Computed values

1. Fe₃CoPtNi₃ (space group Fmmm): MACE-MPA-0 (machine-learned potential) G_VRH 85.10 GPa, aggregate Young's modulus Y (VRH) 223.0 GPa, VRH Poisson's ratio 0.310
2. Rh8Sn (space group I4/mmm): PET-OMat-S (machine-learned potential) G_VRH 97.72 GPa, aggregate Young's modulus Y (VRH) 255.6 GPa, elastic constant C11 369.9 GPa, elastic constant C12 129.2 GPa, elastic constant C13 167.5 GPa, elastic constant C33 325.3 GPa
3. BaSr₂Zn₃O₆ (space group C2): r2SCAN G_VRH 33.15 GPa, aggregate Young's modulus Y (VRH) 89.25 GPa, formation energy referenced to the P3121 phases of BaZnO₂ and SrZnO₂ 1.477 meV atom⁻¹, VRH Poisson's ratio 0.346, isotropic aggregate V_P 5.141 km/s, polycrystalline shear wave velocity 2.494 km/s
4. In₄AlAsSb₄ (space group Imm2): SevenNet-0+D3(BJ) (machine-learned potential) G_VRH 12.03 GPa, aggregate Young's modulus Y (VRH) 33.14 GPa, VRH Poisson's ratio 0.377, Vickers hardness H_V from an empirical formula 1.817 GPa, isotropic aggregate V_P 3.377 km/s, polycrystalline shear wave velocity 1.499 km/s
5. Mg₂SeS₅ (space group C2/c): PET-OMat-S (machine-learned potential) G_VRH 21.92 GPa, aggregate Young's modulus Y (VRH) 55.33 GPa, max. Γ phonon freq. (computed cell) 510.9 1/cm, VRH Poisson's ratio 0.262, isotropic aggregate V_P 4.920 km/s, polycrystalline shear wave velocity 2.793 km/s
6. CsCuCdS₂ (space group Cmme): PET-OMAD-S (machine-learned potential) G_VRH 7.73 GPa, aggregate Young's modulus Y (VRH) 20.67 GPa, max. Γ phonon freq. (computed cell) 393.5 1/cm, VRH Poisson's ratio 0.337, isotropic aggregate V_P 2.565 km/s, polycrystalline shear wave velocity 1.273 km/s
7. Ba₃As (space group R-3m): PET-OMat-S (machine-learned potential) G_VRH 4.82 GPa, aggregate Young's modulus Y (VRH) 12.75 GPa, elastic constant C11 24.04 GPa, elastic constant C12 8.34 GPa, elastic constant C13 4.79 GPa, elastic constant C33 24.11 GPa
8. Cs₂TaCl₆ (space group P-3m1): PET-OMat-S (machine-learned potential) G_VRH 3.68 GPa, aggregate Young's modulus Y (VRH) 9.72 GPa, elastic constant C11 21.92 GPa, elastic constant C12 8.37 GPa, elastic constant C13 3.31 GPa, elastic constant C33 12.63 GPa
9. MgCo₄Sn₆ (space group I-42m): SevenNet-l3i5 (machine-learned potential) G_VRH 29.71 GPa, aggregate Young's modulus Y (VRH) 80.05 GPa, elastic constant C11 129.0 GPa, elastic constant C12 53.34 GPa, elastic constant C13 72.27 GPa, elastic constant C33 137.6 GPa
10. ScGeTaO₆ (space group P4₂nm): SevenNet-0 (machine-learned potential) G_VRH 95.37 GPa, aggregate Young's modulus Y (VRH) 245.7 GPa, elastic constant C11 255.2 GPa, elastic constant C12 155.6 GPa, elastic constant C13 135.5 GPa, elastic constant C33 402.5 GPa
11. Mn₂Fe₅Co (space group R3m): PET-OMat-S (machine-learned potential) G_VRH 94.14 GPa, aggregate Young's modulus Y (VRH) 213.9 GPa, elastic constant C11 279.5 GPa, elastic constant C12 30.43 GPa, elastic constant C13 -20.47 GPa, elastic constant C33 343.6 GPa
12. Zn₄SiGe₃O₁₂ (space group R3): rigid-ion Morse (force field) G_VRH 114.5 GPa, aggregate Young's modulus Y (VRH) 295.9 GPa, max. Γ phonon freq. (computed cell) 902.2 1/cm, formation energy referenced to the R3c phases of ZnGeO₃ and ZnSiO₃ 4.479 meV atom⁻¹, VRH Poisson's ratio 0.292, isotropic aggregate V_P 7.890 km/s